| compound | system | functional | remark | result |
|---|---|---|---|---|
| cerium-doped Hf0.5Zr0.5O2 in the polar Pca2_1 phase, Ce on 6.25% of cation sites | (001)-oriented film at -2% epitaxial strain, biaxial, one Hf15Zr15Ce2O64 special quasirandom structure, uniform switching through the Pbcm phase, oxygen ions passing through the cation planes | LDA | not checked against measurements | switching barrier 126.6 meV per formula unit; energy of the reversed state relative to the start, with the dopants left in place -0.3 meV per formula unit; spontaneous polarization (half the charge switched along c) 68.9 μC/cm² |
| lutetium-doped wurtzite AlN (16.7% of cation sites) | (0001) film, εxx = εyy = -3%, single SQS cell (Al40Lu8N48), lowest unconstrained switching pathway found, 48 f.u. switched | GGA-PBEsol | not checked against measurements | switching barrier 81.6 meV per formula unit |
| polar o-ZrO2 with 3.12% of the cations replaced by Ba and 1.56% of the O sites left vacant as compensation | (111)-oriented film at +1% epitaxial strain, biaxial, one Zr31BaO63 special quasirandom structure, uniform switching through the Pbcm phase, oxygen ions passing through the cation planes | r2SCAN+rVV10 | not checked against measurements | switching barrier 132.5 meV per formula unit; energy of the reversed state relative to the start, with the dopants left in place 1.6 meV per formula unit; spontaneous polarization (half the charge switched along c) 65.2 μC/cm²; spontaneous polarization (normal to the film) 37.5 μC/cm² |
| polar o-phase ZrO2 with Ge replacing 6.25% of the cations plane by plane, in adjacent cation planes normal to its b axis | lowest unconstrained ferroelectric switching pathway identified for 32 f.u., Zr30Ge2O64 supercell, zero external stress | GGA-PBEsol | not checked against measurements; the path passes a structure below both polar states | switching barrier 1.1 meV per formula unit |
| polar o-HfO2 with 6.25% of the cations replaced by Fe and 1.56% of the O sites left vacant as compensation | stress-free, single Hf30Fe2O63 special quasirandom structure, lowest-barrier path found without constraints for polarization reversal in 32 formula units | GGA-PBEsol | not checked against measurements | switching barrier 43.7 meV per formula unit |
| polar o-Hf0.5Zr0.5O2 with 3.12% of the cations replaced by Mg and 1.56% of the O sites left vacant as compensation | (111)-oriented film at -1% epitaxial strain, biaxial, one Zr16Hf15MgO63 special quasirandom structure, uniform switching through the Pbcm phase, oxygen ions passing through the cation planes | r²SCAN | not checked against measurements | switching barrier 150.6 meV per formula unit; energy of the reversed state relative to the start, with the dopants left in place 1.4 meV per formula unit; spontaneous polarization (half the charge switched along c) 66.6 μC/cm² |
| chromium-doped wurtzite AlN (41.7% of cation sites) | zero stress, single Al28Cr20N48 SQS, homogeneous polarization switching via the nonpolar h-BN-like phase | r2SCAN+rVV10 | not checked against measurements; an electronic state is unsure; a structure has almost no gap, so the k-mesh may be too coarse | switching barrier 18.9 meV per formula unit; energy of the reversed state relative to the start, with the dopants left in place -3.4 meV per formula unit |
| gallium-doped wurtzite AlN (33.3% of cation sites) | zero stress, single Al32Ga16N48 SQS, homogeneous polarization switching via the nonpolar h-BN-like phase | r2SCAN+rVV10 | not checked against measurements | switching barrier 347.7 meV per formula unit; energy of the reversed state relative to the start, with the dopants left in place 0.0 meV per formula unit |
| polar orthorhombic (Pca21) Hf0.5Zr0.5O2 with Gd on 6.25% of the cation sites and F on 3.12% of the anion sites | unstressed, a single quasi-random Hf15Zr15Gd2O62F2 supercell, uniform P reversal in which polar and spacer layers trade places | r²SCAN | not checked against measurements | switching barrier 69.5 meV per formula unit; energy of the reversed state relative to the start, with the dopants left in place 34.6 meV per formula unit; spontaneous polarization (half the charge switched along c) 48.8 μC/cm² |
| scandium-doped wurtzite AlN (41.7% of cation sites) | (0001) film, εxx = εyy = +2%, single SQS cell (Al28Sc20N48), lowest unconstrained switching pathway found, 48 f.u. switched | GGA-PBEsol | not checked against measurements | switching barrier 23.9 meV per formula unit |
| polar orthorhombic (Pca21) ZrO2 with Si on 6.25% of the cation sites | stress-free, one quasi-random Zr30Si2O64 cell, lowest unconstrained path found for polarization reversal in 32 formula units | r2SCAN+rVV10 | not checked against measurements; the path passes a structure below both polar states | switching barrier 4.4 meV per formula unit |
| Pca21-phase ZrO2 doped with 6.25% Y and 3.12% Ge (cation-site basis) and containing 1.56% compensating O vacancies (O-site basis) | zero stress, single Zr29Y2GeO63 SQS, homogeneous polarization switching via Pbcm, O ions crossing the cation planes | GGA-PBEsol | not checked against measurements | switching barrier 126.2 meV per formula unit; energy of the reversed state relative to the start, with the dopants left in place 6.0 meV per formula unit; spontaneous polarization (half the charge switched along c) 69.4 μC/cm² |
| Pca21 La:HfO2 (6.25% La on the cation sublattice, 1.56% compensating V_O on the O sublattice, dopants filling adjacent (001) cation planes in sequence) | Hf30La2O63 cell at zero stress, coherent polarization reversal along the Pbcm pathway, O ions moving across the cation planes | HSE06 on r2SCAN+rVV10 geometries | not checked against measurements | switching barrier 167.5 meV per formula unit |
| polar orthorhombic (Pca21) Hf0.5Zr0.5O2 with Ca on 3.12% of the cation sites and compensating vacancies on 1.56% of the O sites | (001) film at -1% biaxial strain, one quasi-random Zr16Hf15CaO63 cell, uniform polarization reversal through the tetragonal structure | LDA | not checked against measurements | switching barrier 43.4 meV per formula unit; energy of the reversed state relative to the start, with the dopants left in place 18.0 meV per formula unit; spontaneous polarization (half the charge switched along c) 53.6 μC/cm² |
| polar o-ZrO2 with 6.25% of the cations replaced by Y and 1.56% of the O sites left vacant as compensation | (111)-oriented film at 0% epitaxial strain, biaxial, one Zr30Y2O63 special quasirandom structure, uniform switching through the Pbcm phase, oxygen ions passing through the cation planes | r²SCAN | not checked against measurements | switching barrier 145.5 meV per formula unit; energy of the reversed state relative to the start, with the dopants left in place 2.6 meV per formula unit; spontaneous polarization (half the charge switched along c) 67.8 μC/cm² |
| tellurium-doped Hf0.5Zr0.5O2 in the polar Pca2_1 phase, Te on 12.5% of cation sites | unstressed, a single quasi-random Hf14Zr14Te4O64 supercell, uniform P reversal in which polar and spacer layers trade places | r2SCAN+rVV10 | not checked against measurements; another path to the same state is lower | switching barrier 116.1 meV per formula unit |